Simulation summary

ZrCoSn in F-43m | r2SCAN meta-GGA | calculated E_gap 0.00 eV
LiInSiTe4 in P222_1 | r2SCAN+rVV10 | calculated E_gap 1.66 eV
Na3H5Se4O16 in P-1 | DD-RSH-CAM with spin-orbit coupling | calculated E_gap 9.30 eV
LaAg3Al4O12 in Im-3 | HSE06 hybrid DFT | calculated E_gap 2.72 eV